Within MN12-SX, YLi5F8 in I-4m2 is found to have a computed smallest direct gap of 9.937 eV.
InAl6Sb7 in R3m was studied in optB88-vdW, where its computed band gap equals 0.86 eV.
Within DFT (r2SCAN), CaBeZn2O4 in I-42m (remark: doubtful: it relaxed to a cell whose proportions differ from the given one's by over 8%) is found to have an E_form of -2.28 eV per atom.
Within HISS, HfTiNS in R3m is found to have a cell volume per atom of 13.0 A^3/atom.